Simulation summary

Calculations on SnSi₆C₇ [R3m, rhombohedral] with GFN1-xTB (tight binding) yield a VRH shear modulus G of 125.8 GPa, an E_Hill of 312.4 GPa, a stiffness matrix element C11 of 397.7 GPa and a stiffness matrix element C12 of 127.5 GPa.
With WC, we obtain for the (001) surface of Li₄PH [I4₁/a, tetragonal] (film 9.0 angstroms in thickness) an E_vac − E_VBM of 3.38 eV.
Calculations on CaMgTe2 [P3m1] with PBEsol yield a mean atomic volume of 38.0 Å³ per atom.
With HSE06, we obtain for the (001) surface of A-La₂O₃ (film 6.0 angstroms in thickness) a computed VBM–CBM gap of 5.17 eV. When bulk La2O3 (P-3m1) is measured, the band gap is 5.9 eV.
With r²SCAN+D3(BJ), we obtain for Al substituting for Pt in TiPtSe2Te2 [P-3m1] (1 in 4) a cell length a of 3.746 angstrom, a unit-cell edge length c of 12.05 angstrom, a mean dopant–neighbour distance over the 6 closest atoms of 2.700 angstrom and a volume change per atom of 1.105 %.
With PBE, we obtain for the (11-20) surface of YAlO3 [R-3c] (10.6 Å film) a mean nearest-neighbour (NN) spacing of 1.952 angstrom, a slab thickness between the outermost nuclei of 9.873 angstrom and a smallest interatomic separation of 1.833 angstrom.
Calculations on Ga₃Al₂PSb₂As₂ [Cm, monoclinic] with PBEsol yield a me* of 0.06 m₀.
With PBEsol+D3(BJ), we obtain for a neutral oxygen vacancy (VO) (next to 6 Mg) in Mg₅ZnO₆ [C2/m, monoclinic] (36-site supercell) a computed largest gap near EF of 1.712 eV and a computed gap between the highest occupied and lowest unoccupied levels of 1.712 eV.
Calculations on the (110) surface of CsCl-type LiHg (film 11.5 angstroms in thickness) with WC yield a density of electronic states g(E) within roughly 0.2 eV on either side of the Fermi level of 0.387 states/eV per atom.
With PBE+D3(BJ), we obtain for a nanosheet of Sn₂GeTe₅Se a density of electronic states g(E) within roughly 0.4 eV on either side of the Fermi level of 0.530 states/eV per atom.
With LDA, we obtain for a neutral silicon vacancy (VSi) in WGeSi [I4mm, tetragonal] (pure-element reservoirs, 27-atom supercell) (remark: doubtful: it includes the strain energy of another functional's geometry) a defect formation enthalpy ΔHf of 2.15 eV.
With PBE, we obtain for Cs2PdBr4 [P4/mmm] a ρ of 3.662 g/cc, a mean nearest-neighbour (NN) spacing of 2.845 angstrom, a cell length a of 7.943 angstrom, a unit-cell edge length c of 4.972 angstrom and an avg. distance from Cs to its 8 NNs of 3.765 angstrom.